Li substituting for Ta in Ba2LaTaO6 [R-3] (1 in 4) was studied in GGA-PBEsol, where its total spin moment per cell equals 4 μB and its largest local magnetic moment (spin contribution) equals 0.462 μB.
Within BEEF-vdW, a (110)-oriented surface of Ca₃Pd₂Ag [P4/mmm] (film 10.0 angstroms in thickness) (remark: doubtful: it includes the strain energy of another functional's geometry) is found to have a surface energy of 0.7 J m⁻².